1. Ga7Sn [I4/mmm]: r2SCAN theoretical band gap 0.00 eV
2. ScTi9N9 [P-1]: HSE06 theoretical band gap 0.00 eV
3. SrMgVF6 [P-31c]: r2SCAN+U theoretical band gap 2.57 eV
4. Li6Sr3Ta2O11 [Pmma]: r2SCAN theoretical band gap 4.72 eV
5. RbPbCrCl6 [P312]: HSE06 theoretical band gap 3.44 eV
6. YRuF6 [C2/m]: HSE06 theoretical band gap 2.64 eV
7. Rb3AgHg2F9 [P-3m1]: HSE06 theoretical band gap 0.00 eV
8. CsRb2Au3 [P4/mmm]: HSE06 theoretical band gap 0.58 eV
9. Ba5Dy8Zn4O21 [I4/m]: HSE06 (remark: 4f levels left out) theoretical band gap 4.86 eV
10. PmSc(BO3)2 [R-3]: HSE06 (remark: 4f levels left out) theoretical band gap 6.50 eV
11. MgV4Se8 [C2/m]: HSE06 theoretical band gap 0.15 eV
12. Li2HgMnCl6 [R3]: HSE06 theoretical band gap 3.24 eV
13. Rb2LaScS4 [P2/m]: HSE06 theoretical band gap 2.97 eV
14. Mg4ZnSe5 [R3m]: HSE06 theoretical band gap 3.05 eV
15. CaLuO(BO3) [Pnma]: r2SCAN theoretical band gap 4.85 eV
16. Eu2SeI2 [R-3m]: HSE06 theoretical band gap 1.76 eV